Relaxed structures from a DFT study of gaseous Mo(CO)5(NMe3); name: pentacarbonyl(trimethylamine)molybdenum

They can include metastable forms and fragments. An ion may have rearranged or come apart. Learned potentials proposed many of the starting structures.

The neutral form of Mo(CO)5(NMe3) (8 C, 9 H, 1 Mo, 1 N and 5 O atoms, singlet), relaxed in ωB97X-D3(BJ):
24
pbc="F F F"
Mo -0.863 -0.647 -0.791
C -2.103 -1.654 -1.948
O -2.824 -2.248 -2.623
C -1.035 0.912 -2.109
O -1.18 1.741 -2.884
C -2.507 0.047 0.216
O -3.467 0.4 0.729
C -0.805 -2.281 0.442
O -0.82 -3.224 1.091
C 0.673 -1.406 -1.913
O 1.482 -1.859 -2.584
C 1.197 1.709 -0.066
N 0.669 0.514 0.617
C 0.006 0.937 1.864
C 1.804 -0.36 0.968
H 1.68 1.413 -1.006
H 1.936 2.233 0.57
H 0.374 2.399 -0.293
H -0.414 0.059 2.374
H -0.81 1.633 1.632
H 0.722 1.439 2.541
H 1.439 -1.254 1.49
H 2.518 0.171 1.625
H 2.328 -0.675 0.057

The cation of Mo(CO)5(NMe3) (8 C, 9 H, 1 Mo, 1 N and 5 O atoms, charge +1, doublet), relaxed in ωB97X-D3(BJ):
24
pbc="F F F"
Mo -0.847 -0.627 -0.774
C -2.114 -1.727 -1.989
O -2.801 -2.336 -2.653
C -0.949 0.943 -2.166
O -1.023 1.748 -2.956
C -2.517 0.002 0.329
O -3.446 0.293 0.905
C -0.865 -2.255 0.542
O -0.932 -3.142 1.241
C 0.725 -1.303 -1.98
O 1.537 -1.667 -2.68
C 1.191 1.699 -0.084
N 0.633 0.5 0.59
C -0.013 0.939 1.852
C 1.766 -0.393 0.945
H 1.689 1.405 -1.018
H 1.927 2.198 0.569
H 0.385 2.409 -0.308
H -0.43 0.072 2.38
H -0.816 1.653 1.63
H 0.723 1.434 2.507
H 1.401 -1.28 1.477
H 2.475 0.14 1.601
H 2.302 -0.707 0.04

The anion of Mo(CO)5(NMe3) (8 C, 9 H, 1 Mo, 1 N and 5 O atoms, charge -1, doublet), relaxed in ωB97X-D3(BJ):
24
pbc="F F F"
Mo -1.031 -0.786 -0.964
C -2.267 -1.773 -2.072
O -3.012 -2.37 -2.739
C -0.934 0.77 -2.263
O -0.894 1.649 -3.024
C -2.523 0.162 0.032
O -3.402 0.691 0.583
C -0.982 -2.222 0.469
O -0.973 -3.063 1.276
C 0.587 -1.622 -1.858
O 1.493 -2.123 -2.391
C 1.092 1.858 0.072
N 0.769 0.594 0.711
C 0.103 0.797 1.987
C 1.946 -0.244 0.86
H 1.536 1.668 -0.916
H 1.804 2.464 0.678
H 0.171 2.438 -0.083
H -0.202 -0.176 2.401
H -0.804 1.399 1.84
H 0.762 1.311 2.722
H 1.652 -1.223 1.267
H 2.702 0.216 1.536
H 2.407 -0.415 -0.124
